{"formula": "Ag2In2Se3S", "sg": "Pc", "xc": "MACE-MPA-0 (machine-learned potential)", "isotropic shear modulus μ (Hill approximation) [GPa]": 12.46, "Hill-averaged Young's modulus [GPa]": 34.00, "highest zone-center phonon frequency of the computed cell [cm-1]": 291.0, "E_mix (ref. AgInS2 and AgInSe2, both Pna21) [meV per atom]": 1.342, "ν_H": 0.364, "longitudinal sound speed in the polycrystalline material [km/s]": 3.337}